{"formula": "aqueous species Ru(HO2)2(H2O)4⁺", "case": "octahedral, doublet, ligand bound by 2 O, protonated at O ×2; ligand, in any protonation state: peroxide", "xc": "B3LYP-D4/C-PCM with no outer waters", "Ru–O bond distance to the ligand [Å]": 1.914, "shortest Ru–Ow bond distance [Å]": 2.117, "longest Ru–O(aqua) distance [Å]": 2.155}
{"formula": "aqueous [Ru(HO2)(OH)(H2O)4]²⁺", "case": "octahedral, triplet, ligand bound by 1 O, protonated at O; ligand, in any protonation state: peroxide", "xc": "B3LYP-D4/C-PCM with no outer waters", "Ru–O bond distance to the ligand [Å]": 1.889, "length of the Ru–O(H) bond [Å]": 1.869, "shortest Ru–Ow bond distance [Å]": 2.051, "longest Ru–O(aqua) distance [Å]": 2.118}
{"formula": "[Ru(HO2)(OH)3(H2O)2] in aqueous solution", "case": "octahedral, triplet, ligand bound by 1 O, protonated at O; ligand, in any protonation state: peroxide", "xc": "B3LYP-D4/C-PCM with no outer waters", "Ru–O bond distance to the ligand [Å]": 1.920, "shortest bond distance r(Ru–OH) [Å]": 1.938, "length of the longest ruthenium–hydroxide bond [Å]": 1.949, "length of the Ru–O(aqua) bond [Å]": 2.167}
{"formula": "RuO(O2)(OH)3⁻ (aq)", "case": "trigonal bipyramidal, triplet, ligand bound by 1 O; ligand, in any protonation state: peroxide", "xc": "B3LYP-D4/C-PCM with no outer waters", "remark": "a ligand is largely a radical, so the oxidation state is only formal", "Ru–O bond distance to the ligand [Å]": 2.113, "Ru–O_oxo distance [Å]": 1.696, "shortest bond distance r(Ru–OH) [Å]": 1.874, "length of the longest ruthenium–hydroxide bond [Å]": 1.978}